DFT results

| Compound | Space group | Case | Method | O vacancy formation energy with RPA correction [eV] |
|---|---|---|---|---|
| SiO2 | P6222 | neutral O vacancy | r²SCAN with the RPA's correction | 5.74 |
| BiW2O6 | C2/c | neutral O vacancy | r²SCAN with the RPA's correction | 4.17 |
| Cs2SrP2O6 | R-3m, no. 166 | neutral O vacancy (V_O) | r²SCAN with the RPA's correction | 5.16 |
| BaTaO3 | Pm-3m, no. 221 | neutral O vacancy (V_O) | r²SCAN with the RPA's correction | 6.85 |
| calcite-type InBO3 | R-3c | neutral O vacancy | r²SCAN with the RPA's correction | 6.10 |
| La2MgGeO6 | R-3 | neutral O vacancy | r²SCAN with the RPA's correction | 5.84 |
| Ca2PbSnSi2O10 | P-1, no. 2 | neutral O vacancy (V_O) | r²SCAN with the RPA's correction | 2.81 |
| Ba2ZrTaO6 | Fm-3m, no. 225 | neutral O vacancy (V_O) | r²SCAN with the RPA's correction | 7.04 |
| BiCuO3 | R3c, no. 161 | neutral O vacancy (V_O) | r²SCAN with the RPA's correction | 0.35 |